Simulation summary

With ωB97M-V/SMD//B3LYP-D4, we obtain for the second transition state in the aqueous cleavage of the Si-C bond of Si(OH)3-CH2OH (a cluster model of a low-k film, as made or after a plasma) by OH⁻ (3 further explicit waters, etchant at 1 mol/L, associative path; at this point: Si-C breaks and H transfer) a Si-C Wiberg bond order (bond to the leaving group) of 0.19, an intrinsic atomic orbital charge on the central Si of 1.88 e and an intrinsic atomic orbital charge on the leaving C of -0.61 e.
With ωB97M-V//ωB97X-D3(BJ), we obtain for the gas-phase dissociative ionization e⁻ + 2-C5F8 → CF3CF2CCCF2⁺ + F + 2 e⁻ (parent molecule: octafluoro-2-pentyne) a thermochemical threshold energy at 0 K of 13.44 eV.
With DFT (r2SCAN), we obtain for ThCr2Si2-type Rh₂BaAs₂ (crystal structure from r2SCAN) a mean Fermi velocity of 4.99 ×10⁵ m/s.
With r2SCAN on HSE06 geometries, we obtain for the Fᵢ–C_O center in monoclinic HfO₂ in P2₁/c, No. 14 (charge 0, spin 1/2, on the O site with 3 Hf at a mean 2.08 Å, about C1 symmetry, nucleus: Hf with 7 O at 2.09 to 2.27 Å and 1 C at 2.21 Å, 2.21 Å from the atom with the most spin) (remark: a lower, rearranged state exists) a net spin on the atom (in its Voronoi cell) of -0.014 electrons.
With B2GP-PLYP-D3(BJ)//ωB97X-D3(BJ), we obtain for the CFBrI + H⁻ channel of DEA to gaseous CHFBrI (remark: not checked against measurements) a thermochemical threshold energy at 0 K of 3.46 eV.
Calculations on the gas-phase dissociative ionization e⁻ + ScCl2(NHMe) → ScCl(NHMe) + Cl⁺ + 2 e⁻ with r2SCAN-D4//ωB97X-D3(BJ) (remark: not checked against measurements) yield a thermochemical threshold energy at 0 K of 18.48 eV.
With HSE06 on r2SCAN geometries, we obtain for a Zn atom (bonded to 5 O; to 3 O without the defect; 2.60 Å from the defect) at interstitial H (charge +1; as a hydroxyl; nearest metals Ga at 2.3 Å, Zn at 2.6 Å, Zn at 2.9 Å, Zn at 3.6 Å and Zn at 3.6 Å) in amorphous InGaZnO4 of low density (5.53 g/cm³) (remark: such values missed their lab check; a learned potential made the glass; includes a lasting rearrangement of the glass) a quadrupole coupling C_Q of ⁶⁷Zn of 30.3 MHz.
With HSE06 on r2SCAN geometries, we obtain for an O atom (bonded to 1 In, 1 Ga and 1 Zn at 1.82 to 2.11 Å) in In-Ga-Zn oxide (amorphous, 4:2:3 metal atomic ratio) (defect-free, melt-quenched sample 5) (remark: such values missed their lab check; a learned potential made the glass) a quadrupole coupling C_Q of ¹⁷O of 6.30 MHz.
Calculations on polar orthorhombic (Pca21) ZrO2 with Sc on 6.25% of the cation sites and compensating vacancies on 1.56% of the O sites ((111) film at -3% biaxial strain, one quasi-random Zr30Sc2O63 cell, single domain, axis 1 the long one and 3 along the polarization as counted from fluorite) with DFT (r2SCAN) (remark: not checked against measurements) yield a piezoelectric constant d33,f of a clamped film (along its normal) of -4.50 pm/V.
Calculations on the ruthenium (10-15) surface with adsorbed CH₃C (surface cell area 1.35 nm²) with optB88-vdW//rev-vdW-DF2 yield a mean formation energy per adsorbate (10.3 per nm², against CH4(g) and H2(g)) of 1.50 eV, a mean formation energy per adsorbate (11.1 per nm², against CH4(g) and H2(g)) of 1.66 eV and a mean formation energy per adsorbate (11.8 per nm², against CH4(g) and H2(g)) of 1.84 eV.
With r2SCAN-D4//ωB97X-D3(BJ), we obtain for the gas-phase dissociation AlHF2 → AlHF + F (remark: not checked against measurements) a bond dissociation energy at 0 K of 6.62 eV.
With ωB97X-D3(BJ), we obtain for the transition state of the gas-phase reaction Ru(C2H5)Cp(CO)2 + cyclo[OSiH2OSiH2OSiH2] → Ru(OSiH2OSiH2OSiH2CH2CH3)Cp(CO)2 (singlet path; second reactant: a molecular model of a siloxane ring of three Si; surface modeled: silica) a magnitude of the imaginary frequency of 166 cm-1 and a total Hirshfeld charge on the first reactant's atoms of 0.52 e.
With PBE0-D3(BJ)/SMD//B3LYP-D4 with no outer waters, we obtain for the aqueous conversion of [Zr(SO3)(OH)2(H2O)4] (dodecahedral, singlet, ligand bound by 2 O) to [Zr(SO3)(OH)2(H2O)3] (pentagonal bipyramidal, singlet, ligand bound by 2 O) (balanced by liquid water; ligand, in any protonation state: sulfite) (remark: not checked against measurements) a standard Gibbs energy change at 25 °C of -29.1 kJ/mol.
Calculations on an O atom (in CH3O3S, which has no bond to the surface; bonded to S; accepting an H bond from O; one of 2 alike) of reacted MeSO3H (split into CH3O3S (with no bond to the surface) and H (on O)) on hydroxylated (0001) surface of α-Al₂O₃ with a bridging OH density of 15.3 nm⁻² (θ = 0.73 nm⁻²) with r2SCAN ΔSCF on r2SCAN+rVV10 geometries (remark: not checked against measurements; other products may be lower) yield a core-level O 1s binding-energy shift (relative to O bonded to S in gaseous MeSO3H) of -2.59 eV, an initial-state part of the O 1s shift (relative to O bonded to S in gaseous MeSO3H) of -1.48 eV and a final-state (screening) part of the O 1s shift (relative to O bonded to S in gaseous MeSO3H) of -1.11 eV.
With ωB97M-V/C-PCM//B3LYP-D4, we obtain for the aq. reaction yielding HBr + Si(SiH₃)₃(OP(O)(OH)₂) from H₃PO₄ + SiBr(SiH₃)₃ (in pure water, 1 M undissociated molecules, continuum solvation only) (remark: checked against only a few measurements) a Gibbs energy of reaction at 25 °C of 22.3 kJ/mol.
With ωB97M-V//ωB97X-D3(BJ), we obtain for the gas-phase dissociation MoO2(OMe)2 → MoO(OMe)2 + O (remark: not checked against measurements; a ground state's spin is unsure) a bond dissociation energy at 0 K of 6.31 eV.
Calculations on Al randomly substituted for W in W in Im-3m, No. 229 (6.0 defects per 100 lattice sites) with DFT (PBEsol) yield a root-mean-square displacement of the atoms from their lattice sites of 0.03 Å and a largest principal strain against the perfect crystal at equal volume (in any cell, uncertain by up to 2 points) of 0.1 %.
With transition-state theory on r2SCAN+rVV10, we obtain for the reaction Si-H* + MoO2Cl2 → Si-MoO2Cl* + HCl (ligand exchange on a hydrogen-ended surface) on H-terminated Si(111) with one H per top-layer Si atom (1.15 nm² surface cell) (remark: not checked against measurements) a log10 of the rate of crossing the barrier in s⁻¹ (from the gas at 1 Torr, per free site, 100 °C) of -14.5, a log10 of the rate of crossing the barrier in s⁻¹ (from the gas at 1 Torr, per free site, 200 °C) of -11.2, a log10 of the rate of crossing the barrier in s⁻¹ (from the gas at 1 Torr, per free site, 300 °C) of -9.0, a log10 of the rate of crossing the barrier in s⁻¹ (from the gas at 1 Torr, per free site, 400 °C) of -7.4, a log10 of the rate constant of crossing the barrier in s⁻¹ (from the adsorbed state, 100 °C) of -6.2 and a log10 of the rate constant of crossing the barrier in s⁻¹ (from the adsorbed state, 200 °C) of -2.3.
With r2SCAN+rVV10, we obtain for one N2 molecule in organosilicate glass (SiCOH) with one methyl group to three Si (modelled as Si30C10O55H30) (at one cell's lowest site, centred 2.81 Å from the nearest atom of the undisturbed glass, closest contact N to H 2.88 Å, at rest) (remark: the glass is a bond-switching model) a harmonic wavenumber of the guest with the glass held still (highest mode) of 2490 cm-1, a harmonic wavenumber of the guest with the glass held still (2nd highest mode) of 100 cm-1, a harmonic wavenumber of the guest with the glass held still (3rd highest mode) of 80 cm-1, a harmonic wavenumber of the guest with the glass held still (4th highest mode) of 70 cm-1 and a harmonic wavenumber of the guest with the glass held still (5th highest mode) of 50 cm-1.
Calculations on the F_O–C_Si center in alpha-quartz SiO₂ in P3₂21, No. 154 (charge +1, C1 symmetry, local vibrational mode: the 2nd highest of 4) with PBEsol at r2SCAN's lattice (remark: its lab check passed, but had no case like this) yield a harmonic wavenumber of 1492 cm-1.
With ωB97M-V//ωB97X-D3(BJ), we obtain for gaseous ClOF (name: fluorooxochlorine) a O 2p share of the orbital emptied by vertical ionization of 62 %, a Cl 3p share of the orbital emptied by vertical ionization of 33 % and a root-mean-square radius of the orbital emptied by vertical ionization of 1.3 Å.
Calculations on the reaction HI* + O* → OH* + I* on Si-terminated NiSi₂(111) with harmonic transition-state theory on rev-vdW-DF2 (remark: this method missed its lab check on barriers; the path may rise further; only an estimate, as no saddle converged) yield a log10 of the forward rate constant in s⁻¹ (200 °C, per site at unit coverages) of 11.8, a log10 of the forward rate constant in s⁻¹ (300 °C, per site at unit coverages) of 11.9, a log10 of the forward rate constant in s⁻¹ (400 °C, per site at unit coverages) of 12.0 and a log10 of the backward rate constant in s⁻¹ (300 °C, per site at unit coverages) of -5.5.
With optB88-vdW//rev-vdW-DF2, we obtain for C2H6 adsorbed on Si-terminated ZrSi2(021) (axes c < a < b) (remark: the same calculation in rev-vdW-DF2 missed its lab check) an adsorption energy (negative if bound) of -0.26 eV and a formation energy (against CH4(g) and H2(g)) of 0.45 eV.
Calculations on Ta on Mo's site at the 1/2⟨111⟩ screw dislocation in Mo in Im-3m (Burgers vector 1/2⟨111⟩, line along ⟨111⟩, one defect per 8.1 Å of line) with r2SCAN on PBEsol geometries (remark: this method missed its lab check in other metals; only the best place tried, as it's hardly bound or is repelled) yield a binding energy to the dislocation (positive if they attract) of 0.01 eV.
With DFT (r2SCAN), we obtain for an O atom (bonded to 2 In, 1 Ga and 1 Zn; 2.45 Å from the defect) at interstitial H (charge +1; as a hydroxyl; nearest metals Ga at 2.6 Å, In at 2.6 Å, In at 2.6 Å, In at 3.0 Å and Zn at 3.2 Å) in In-Ga-Zn oxide (amorphous, 3:1:1 metal atomic ratio) (remark: not checked against measurements; a learned potential made the glass; without the cell's charged background, about 0.2 eV higher per unit of positive charge; with the core hole its sign may differ) an initial-state O 1s binding-energy shift (relative to its element's mean in the defect-free film) of 0.57 eV and an initial-state O 1s binding-energy shift (relative to the same atom without the defect) of 0.14 eV.
With B2GP-PLYP-D3(BJ)//ωB97X-D3(BJ), we obtain for the gas-phase dissociative electron attachment e⁻ + PCl2(OSiMe3) → PCl(OSiMe3)⁻ + Cl (remark: not checked against measurements) a thermochemical threshold energy at 0 K of 2.52 eV.
Calculations on BAs in F-43m, No. 216 (under (111)[-1-12] shear, all other stress components relaxed) with RPBE (remark: the same calculation in r2SCAN missed its lab check) yield an ideal shear strength (first peak of the true stress) of 26.2 GPa.
Calculations on gaseous [MgF2]2 (name: magnesium difluoride dimer) with ωB97M-V without VV10//ωB97X-D3(BJ) (remark: not checked against measurements) yield a mean static electronic polarizability of 4.85 Å³.
With r2SCAN-D4/SMD//B3LYP-D4, we obtain for the aqueous Hf(OH)₂F-OHf(OH)₃ + H₂O₂ reaction (Hf–O cleaved, etchant O–O bond preserved, HfO₂ cluster model) (explicit solvation by 3 further H2O, 1 mol dm⁻³ etchant, mechanism in which the metal first coordinates the new ligand) (remark: this method missed its lab check; includes the metal's uptake of water; the metal may hold too few waters; forms with a further bridge, which can be much lower, were left out) a Gibbs energy of the reactant complex relative to the separated reactants (25 °C) of -63.0 kJ/mol, a Gibbs energy of the first intermediate relative to the separated reactants (with the bond whole and a new group other than water on the metal, 25 °C) of -81.0 kJ/mol, a Gibbs energy of the second intermediate relative to the separated reactants (with the bond whole and a new group other than water on the metal, 25 °C) of -121.0 kJ/mol, a Gibbs energy of the third transition state relative to the separated reactants (2 H transfers, 25 °C) of -78.6 kJ/mol, a Gibbs energy of the third intermediate relative to the separated reactants (with the bond whole and a new group other than water on the metal, 25 °C) of -73.9 kJ/mol and a Gibbs energy of the fourth intermediate relative to the separated reactants (with the bond whole and a new group other than water on the metal, 25 °C) of -74.5 kJ/mol.
Calculations on the surface dissociation step CH₃CH₂CH₂* + * → CH₃CHCH₂* + H* on Co/Si-terminated CoSi(100) with RPBE//rev-vdW-DF2 yield an activation barrier from the adsorbed reactant of 0.75 eV.
With ωB97X-D3(BJ), we obtain for the product complex of the gas-phase silylation Ta(N(CH3)2)5 + SiH4 → Ta(N(CH3)2)4(SiH3) + HN(CH3)2 (singlet) an entropy at 298 K and 1 bar relative to the separated reactants of -157.4 J/(mol K) and a total Hirshfeld charge on the first reactant's atoms of 0.14 e.
Calculations on the vapor-phase conversion of SiHCl₃ and Al(C₂H₅)₃ into SiCl₃CH₂CH₃ and AlH(C₂H₅)₂ by exchange of ligands with ωB97X-D3(BJ) yield a reaction entropy at 298 K and 1 bar of 8.6 J/(mol K) and a zero-point contribution to the reaction enthalpy of -1.3 kJ/mol.